First-principles data

Ag at the Σ5 (001) twist grain boundary in bcc Mo, substituting on the most compressed Mo site, one solute atom per 0.99 nm² | r²SCAN (remark: this method missed its lab check) | solute binding energy relative to a substitutional site in bulk Mo, negative if bound: -0.57 eV